rhombohedral Al2NP (R3m, #160), [1-100] axis strained uniaxially by -2% / DFT-PBEsol / ΔE vs. the undeformed cell 2.300 meV atom⁻¹ / uniaxial stress (tension positive) -2.788 GPa
InGa2Al2As5 (I-4m2), +3% biaxial strain in the (001) plane, other dimensions held / DFT-PBEsol / ΔE vs. the undeformed cell 18.11 meV atom⁻¹ / average in-plane normal stress (+ tensile, − compressive) 3.982 GPa
SnGa4Se7 (Pc), -0.5% uniaxial strain along [001] / DFT-PBEsol / ΔE vs. the undeformed cell 0.132 meV atom⁻¹ / uniaxial stress (tension positive) -0.236 GPa
rhombohedral zinc metasilicate (R32, #155), [11-20] axis strained uniaxially by +3% / rigid-ion Morse (force field) / ΔE vs. the undeformed cell 4.695 meV atom⁻¹ / uniaxial stress (tension positive) 4.914 GPa
GeSiO4 (Cmmm), -0.8% biaxial strain in the (001) plane / DFT-PBE / ΔE vs. the undeformed cell 1.631 meV atom⁻¹ / average in-plane normal stress (+ tensile, − compressive) -3.286 GPa
ScZnInO4 (R3m), +3% biaxial strain in the (0001) plane, other dimensions held / SevenNet-l3i5 (machine-learned potential) / ΔE vs. the undeformed cell 24.19 meV atom⁻¹ / average in-plane normal stress (+ tensile, − compressive) 9.217 GPa
tetragonal PZT 50/50 (I4/m, #87), (001) biaxial strain, ε∥ = +1.6%, ε⊥ = 0 / DFT-PBEsol / ΔE vs. the undeformed cell 7.078 meV atom⁻¹ / average in-plane normal stress (+ tensile, − compressive) 5.699 GPa
trigonal platinum dibismuthide (P31m, #157), -1% (0001) biaxial strain / PET-MAD-S 1.6 (machine-learned potential) / ΔE vs. the undeformed cell 1.259 meV atom⁻¹ / average in-plane normal stress (+ tensile, − compressive) -0.789 GPa
monoclinic Pd2Ni6GeSi7 (Pm, #6), ε = -2.25% along [010], all other strain components zero / DFT-PBEsol (remark: doubtful) / ΔE vs. the undeformed cell 5.060 meV atom⁻¹
Cd2Hg2SeSTe2 (Pmm2), -2.25% biaxial strain in the (010) plane / DFT-PBEsol / ΔE vs. the undeformed cell 7.343 meV atom⁻¹ / average in-plane normal stress (+ tensile, − compressive) -1.654 GPa
molybdenum diselenide, two-dimensional (2D) nanosheet, in-plane uniaxial ε = +0.5%, ⊥ shortest lattice translation / GFN1-xTB (tight binding) / ΔE vs. the undeformed cell 0.188 meV atom⁻¹ / uniaxial membrane stress (negative in compression) 0.364 N/m
orthorhombic titanium dioxide (Pnma, #62), (001) biaxial strain, ε∥ = +3%, ε⊥ = 0 / Buckingham (force field) (remark: doubtful: it relaxed to a cell whose proportions differ from the given one's by over 8%) / ΔE vs. the undeformed cell 24.92 meV atom⁻¹ / average in-plane normal stress (+ tensile, − compressive) 7.277 GPa